formula & case & functional & remark & result \\
\hline
amorphous In-Zn oxide (In:Zn = 1:2) & Zn atom (bonded to 5 O; to 4 O without the defect; 3.44 Å from the defect) at an O vacancy (charge +2; the missing O was bonded to 2 In and 2 Zn; nearest metals Zn at 2.2 Å, In at 2.5 Å, Zn at 2.6 Å, In at 2.6 Å and Zn at 3.3 Å) & LAK on r2SCAN geometries & such values missed their lab check; a learned potential made the glass & quadrupole coupling C_Q of ⁶⁷Zn -7.8 MHz \\
a-InZnO (In:Zn = 1:5) & Zn atom (bonded to 4 O at 1.91 to 2.03 Å) (the 2nd highest in coupling of 3 such), quenched, defect-free, sample ID 4 & r2SCAN with semicore states & such values missed their lab check; a learned potential made the glass & quadrupole coupling C_Q of ⁶⁷Zn -18.4 MHz \\
a-GaZnO (Ga:Zn = 1:5) & Zn atom (bonded to 4 O; 3.64 Å from the defect) at an O vacancy holding two H (charge 0; as two H on metals; the missing O was bonded to 1 Ga and 3 Zn; nearest metals Ga at 1.8 Å, Zn at 2.0 Å, Zn at 2.7 Å, Zn at 2.8 Å and Zn at 3.1 Å) & HSE06 on r2SCAN geometries & such values missed their lab check; a learned potential made the glass & quadrupole coupling C_Q of ⁶⁷Zn 33.6 MHz \\
a-GaZnO (Ga:Zn = 1:1) & Zn atom (bonded to 4 O; 3.99 Å from the defect) at an O vacancy (charge 0; the missing O was bonded to 2 Ga and 1 Zn; nearest metals Ga at 1.5 Å, Ga at 1.7 Å, Zn at 2.5 Å, Ga at 3.5 Å and Ga at 3.8 Å) & HSE06 on r2SCAN geometries & such values missed their lab check; a learned potential made the glass & quadrupole coupling C_Q of ⁶⁷Zn 17.8 MHz \\
amorphous Ga-Zn oxide (Ga:Zn = 1:2) & Zn atom (neighbours O at 1.91, 1.97, 2.00 and 2.13 Å; nearest metal Zn at 2.86 Å; 3.69 Å from the defect) at an O vacancy (charge +2; the missing O was bonded to 1 Ga and 3 Zn; nearest metals Zn at 2.3 Å, Zn at 2.8 Å, Zn at 3.3 Å, Zn at 3.3 Å and Zn at 3.6 Å) & r2SCAN & such values missed their lab check; a learned potential made the glass; includes a lasting rearrangement of the glass & quadrupole coupling C_Q of ⁶⁷Zn 24.4 MHz; field-gradient asymmetry η 0.26 \\